DFT results

Compound; Space group; Case; Theory; Remark; Surface energy [J/m2]; expt.
(110) L10 AuCu surface; No. 123; thickness t = 6.1 Å; EAM (force field); -; 1.41; -
(11-20) KO3Br surface; No. 160; thickness t = 12.1 Å; vdW-DF-cx; doubtful: it includes the strain energy of another functional's geometry; 0.26; -
beta-brass (CuZn); Pm-3m; (110) surface, 6.3 Å film; MACE-MPA-0 (machine-learned potential); -; 1.01; -
WMo2 intermetallic; No. 139; (110)-oriented surface, thickness t = 8.9 Å; SevenNet-l3i5 (machine-learned potential); -; 2.89; -
(100) alpha-MgH2 surface; -; thickness t = 6.7 Å; r2SCAN+D3(BJ)-ATM; -; 0.75; -
(010) Na2Au2TeSe surface; No. 38; thickness t = 9.3 Å; MACE-MPA-0 (machine-learned potential); doubtful; 0.11; -
InAlN2; P3m1; (11-20) surface, 10.0 Å film; PBEsol; doubtful: it includes the strain energy of another functional's geometry; 1.45; -
magnesium silver antimonide MgAgSb; No. 216; (110)-oriented surface, thickness t = 9.2 Å; MACE-MPA-0 (machine-learned potential); -; 0.55; -
gallium aluminum arsenide Ga2AlAs3; No. 156; (11-20)-oriented surface, thickness t = 4.1 Å; LDA; doubtful: it includes the strain energy of another functional's geometry; 0.70; -
iridium telluride IrTe2; No. 12; (010)-oriented surface, thickness t = 6.0 Å; RPBE; doubtful: it includes the strain energy of another functional's geometry; 0.74; -
(11-20) AlBSb2 surface; No. 160; thickness t = 4.0 Å; PET-MAD-S 1.6 (machine-learned potential); -; 0.52; -
AuCu2Sn3 intermetallic; No. 12; (110)-oriented surface, thickness t = 8.2 Å; LDA; -; 1.16; -
(100) ordered Ge0.5Si0.5O2 surface; No. 113; thickness t = 4.4 Å; LDA; doubtful: it includes the strain energy of another functional's geometry; 1.18; -
(001) K2NiF4-type Sr2CrO4 surface; -; thickness t = 12.7 Å; PBE; -; 0.57; -
Hg3ZnSe2Te2; Cm; (010) surface, 10.9 Å film; r2SCAN+rVV10; doubtful: it includes the strain energy of another functional's geometry; 0.28; -
(001) rock-salt CsCl surface; No. 225; thickness t = 6.9 Å; LDA; doubtful: it includes the strain energy of another functional's geometry; 0.18; -
sodium tin sulfide Na4SnS4; No. 114; (001)-oriented surface, thickness t = 7.0 Å; PBE; -; 0.35; -
Li2ScBiS4; C2/m; (010) surface, 3.8 Å film; MACE-MPA-0 (machine-learned potential); -; 0.37; -
(11-20) CuPt-ordered In0.5Ga0.5P surface; -; thickness t = 4.1 Å; MACE-MPA-0 (machine-learned potential); -; 0.51; -
barium strontium titanium oxide BaSrTiO4; No. 107; (100)-oriented surface, thickness t = 7.9 Å; PBE; doubtful: it includes the strain energy of another functional's geometry; 0.80; -
(110) Al surface; No. 225; thickness t = 9.9 Å; LDA; doubtful: it includes the strain energy of another functional's geometry; 1.19; Al (Fm-3m): mean surface energy = 0.98 J/m² (solid-vapor surface)
TaW6 intermetallic; No. 69; (010)-oriented surface, thickness t = 4.5 Å; r2SCAN; -; 3.29; -
copper oxide CuO; No. 131; (101)-oriented surface, thickness t = 10.3 Å; PBE; -; 0.57; -
indium gallium arsenide InGa2As3; No. 44; (100)-oriented surface, thickness t = 6.1 Å; SevenNet-l3i5 (machine-learned potential); -; 0.52; -
(11-20) WC-type NbN surface; No. 187; thickness t = 5.9 Å; r2SCAN+SOC; doubtful: it includes the strain energy of another functional's geometry; 3.13; -
iron nickel boride FeNiB2; No. 26; (010)-oriented surface, thickness t = 7.8 Å; MACE-MPA-0 (machine-learned potential); -; 2.29; -
titanium vanadium silicide TiVSi4; No. 38; (010)-oriented surface, thickness t = 3.5 Å; revPBE; -; 1.96; -
titanium niobium boride TiNbB2; No. 31; (100)-oriented surface, thickness t = 7.7 Å; PET-MAD-S 1.6 (machine-learned potential); -; 3.42; -
Ni3Cu3Al2; R-3m; (11-20) surface, 4.1 Å film; PBE; -; 1.63; -
(11-20) wurtzite InAs surface; -; thickness t = 6.4 Å; LDA; -; 0.62; InAs (F-43m): surface energy = 0.43 J/m² (single crystal, (110) face, indentation)
(110) ordered Hf0.5Ti0.5N surface; No. 123; thickness t = 8.8 Å; LDA; doubtful: it includes the strain energy of another functional's geometry; 1.82; -
(110) ordered PbS0.5Se0.5 surface; No. 123; thickness t = 12.0 Å; PBEsol; -; 0.24; -